1. Si(110) contacted by Gd: r2SCAN with HSE06 band edges (remark: 4f levels left out) n-SBH 0.40 eV, p-SBH 0.72 eV [observed: Gd on Si: Schottky barrier for electrons = 0.37 eV (n-type Si, contact is silicide formed by reaction of the metal)]
2. monoclinic Ta2Se3(10-1) contact on orthorhombic InVO4(001): r2SCAN+rVV10 with HSE06 band edges (remark: this method failed a lab check: a barrier's change between two metals on one substrate) n-SBH 1.94 eV, p-SBH 2.71 eV
3. 1L HfS2/Fe(110) interface: r2SCAN+rVV10 unrelaxed work of separation W_sep 1.619 J/m², vertical separation d_z at the interface 1.954 Å, contact work function 5.041 eV, vacuum-level shift ΔE_vac upon sheet adsorption 0.004 eV
4. Pt(111) on CaTiO3(001) (orthorhombic perovskite structure): r2SCAN+rVV10 film–substrate separation 1.99 Å
5. fcc Pd(111) grown on orthorhombic Sr2SnS4(010): r2SCAN+rVV10 closest atomic contact across the interface 2.23 Å, interfacial dipole 2.21 eV
6. Fm-3m NiO(100) on Fm-3m MgS(100): r2SCAN+rVV10 work of separation 0.70 J/m², closest atomic contact across the interface 2.07 Å, interfacial dipole -0.06 eV
7. Fm-3m YSe(100) on Pnma Sr2Sn(001): r2SCAN+rVV10 with HSE06 band edges (remark: this method failed a lab check: a barrier's change between two metals on one substrate) n-SBH 0.38 eV, p-SBH 0.15 eV
8. NiSi(001) film on Si(001) substrate, Y on the Ni site at the interface, 1.12×10¹⁴ cm⁻²: HSE06 (remark: another sort of site lies lower; the contact is strongly strained; an idealized interface; the same calculation in r2SCAN failed its lab check) interfacial segregation energy relative to bulk NiSi -3.52 eV
9. Ga(010)/HfSiO4(101) stack: r2SCAN+rVV10 with HSE06 band edges n-SBH 2.61 eV
10. trigonal SiO2(10-10) covered by trirutile ZnSb2O6(101): r2SCAN+rVV10 with HSE06 band edges valence-band offset (ZnSb2O6 minus SiO2) 0.62 eV, conduction-band offset (ZnSb2O6 minus SiO2) -4.44 eV
11. junction between AlGaSb (Al content 87.5%) and InAs, strained to GaSb (001): HSE06 + spin-orbit coupling conduction-band offset (InAs minus Al0.875Ga0.125Sb) -1.374 eV, valence-band offset (Al0.875Ga0.125Sb minus InAs) 0.242 eV, calculated bandgap of Al0.875Ga0.125Sb 1.394 eV, calculated bandgap of InAs 0.263 eV
12. KTaO3/LaAl0.75Lu0.25O3 on LaAl0.75Lu0.25O3(001): a dielectric-dependent hybrid + spin-orbit coupling (remark: this method failed a lab check: barrier for electrons) conduction-band offset (LaAl0.75Lu0.25O3 minus KTaO3) 2.589 eV
13. tetragonal CuInSe2(110) covered by tetragonal Ba2CaWO6(112): r2SCAN+rVV10 with HSE06 band edges valence-band offset (Ba2CaWO6 minus CuInSe2) -2.82 eV, conduction-band offset (Ba2CaWO6 minus CuInSe2) 0.68 eV
14. fergusonite GdNbO4(010) covered by trigonal Ge2Sb2Te5(0001): r2SCAN+rVV10 with HSE06 band edges (remark: 4f levels left out) valence-band offset (Ge2Sb2Te5 minus GdNbO4) 3.28 eV, conduction-band offset (Ge2Sb2Te5 minus GdNbO4) -1.58 eV
15. tetragonal Ag2BaGeS4(001) grown on monoclinic MgWO4(010): r2SCAN+rVV10 work of separation 0.49 J/m², closest atomic contact across the interface 2.61 Å, interfacial dipole -0.15 eV
16. Pm-3m K3AuO(110) on Fdd2 Au2O3(010): r2SCAN+rVV10 work of separation 1.47 J/m², closest atomic contact across the interface 2.50 Å, interfacial dipole -4.69 eV
17. orthorhombic Nb2B3(010) grown on hexagonal MoS2(0001): r2SCAN+rVV10 (remark: this method failed a lab check: work of separation) work of separation 1.77 J/m²
18. I4/mcm TiSb2(110) on P4mm BaTiO3(100): r2SCAN+rVV10 with HSE06 band edges (remark: this method failed a lab check: a barrier's change between two metals on one substrate) n-SBH 0.09 eV, p-SBH 3.20 eV
19. MnZr deposited on a-ZrO2: r2SCAN (remark: a learned potential made the glass; this method failed a lab check: effective work function on HfO₂) EWF 3.693 eV
20. 3C-SiC(110) contacted by Mg2Au: r2SCAN interfacial energy 2.16 J/m²
21. γ-AgI(110) covered by cubic ZnAl2O4(110): r2SCAN+rVV10 with HSE06 band edges valence-band offset (ZnAl2O4 minus AgI) -1.83 eV, conduction-band offset (ZnAl2O4 minus AgI) 1.93 eV
22. hexagonal Zr5Ge3(0001) contact on rhombohedral KYS2(0001): r2SCAN+rVV10 with HSE06 band edges (remark: this method failed a lab check: a barrier's change between two metals on one substrate) n-SBH 1.36 eV, p-SBH 1.89 eV
23. triclinic Te3SeO8(001) grown on β-ZrMo2O8(001): r2SCAN+rVV10 work of separation 0.37 J/m², closest atomic contact across the interface 2.16 Å, interfacial dipole -1.18 eV
24. a-Sr0.6La0.4O0.87N0.22 deposited on GaN: r2SCAN with hybrid band edges (remark: a learned potential made the glass) ΔE_v (barrier for holes) -0.86 eV
25. tetragonal YSi2(001) grown on tetragonal ZnSnAs2(110): r2SCAN+rVV10 closest atomic contact across the interface 2.37 Å, interfacial dipole -0.14 eV
26. P-4m2 Ga2AsP(001) [zincblende (100)] on I-42d ZnGeP2(100), fit 4: r2SCAN+rVV10 (remark: not checked against measurements) valence-band offset (Ga2AsP minus ZnGeP2) 0.13 eV, conduction-band offset (Ga2AsP minus ZnGeP2) 0.12 eV
27. amorphous Si0.8Tm0.2O1.9 on 4H-SiC: r2SCAN with hybrid band edges (remark: a learned potential made the glass; 4f levels left out) ΔE_v (barrier for holes) 3.089 eV
28. α-Ga2O3(0001) contacted by Os: r2SCAN interfacial energy 2.65 J/m²
29. fluorite CaF2(111) covered by cubic CdF2(111): HSE06 (remark: this method missed its lab check) valence-band offset (CdF2 minus CaF2) 0.26 eV
30. Cmce P(010) on P-4m2 CdZnTe2(100) [zincblende (110)]: r2SCAN+rVV10 work of separation 0.26 J/m², closest atomic contact across the interface 3.25 Å, interfacial dipole -0.09 eV
31. orthorhombic K2PtS2(011) grown on cubic SrF2(111): r2SCAN+rVV10 work of separation 0.41 J/m², closest atomic contact across the interface 2.54 Å, interfacial dipole -0.49 eV
32. ZnO(0001) contacted by Y5Si3: r2SCAN with HSE06 band edges (remark: this method failed its lab check) n-SBH -0.23 eV, p-SBH 2.73 eV